{"formula": "ordered MnAl1.5Ga1.5", "sg": "C222", "xc": "HSE06 hybrid DFT", "calculated E_gap [eV]": 0.00}
{"formula": "ordered Ge0.8Si0.2(100) slab", "sg": "C2/m", "case": "5.7 Å slab, dangling bonds saturated with H", "xc": "HSE06@PBE", "electron affinity (EA) [eV]": 2.92}
{"formula": "HgGaSbTe", "sg": "R3m", "case": "(11-20) surface, 8.9 Å film", "xc": "MS0", "electron affinity (EA) [eV]": 4.13}
{"formula": "MgSiO3 post-perovskite(110) slab", "sg": "Cmcm", "case": "5.2 Å thick film", "lab value": "bulk MgSiO3 (enstatite, Pbca): band gap = 8.8 eV (300 K, normal-incidence specular reflectance)", "xc": "HISS", "calculated E_gap [eV]": 6.44}